crystal; space group; system; theory; result
In₄ZnCdO₈; C2/m; -; HSE06; "calculated widest gap near the Fermi level 1.750 eV; calculated gap between filled and empty levels 1.750 eV"
D03 triiron aluminide; -; substitutional cadmium impurity at the iron site (next to 8 Fe), 1-in-24 replacement; SOGGA11; "density of states within about 0.4 eV of the Fermi level 1.159 states/eV per atom; spin polarisation near the Fermi level -15.30 %; largest spin moment on one atom 2.302 μB"
Ir₆Sc₂B; Fm-3m; -; TM; volume 14.2 Å³/atom
SnAg₂Se₃ (010); Cmc2₁; 7.3 Å thick layer; HSEsol; ionization potential 6.02 eV